compound; case; theory; remark; shortest adsorbate–surface H–F distance (H of the adsorbate, F of the surface) [Å]; total Bader charge of the adsorbed molecule [e]
(0001)-oriented AlN (uppermost Al sites ¾ NH2, ¼ NH3) with N-bound MoF5 left by HF elimination between MoF6 and a surface N-H group; H2 adsorbed, 1.00 nm² of surface per supercell; r2SCAN+rVV10; "the polar slab has an unscreened field; the precursor's own reaction is doubtful; the reference surface relaxed to a lower form"; 2.53; 0.01
(111) face of TiN with a complete fluorine adlayer in the bulk-continuation nitrogen sites; (dimethylamino)trimethylsilane adsorbed, 0.93 nm² of surface per supercell; r2SCAN+rVV10; -; 2.50; 0.04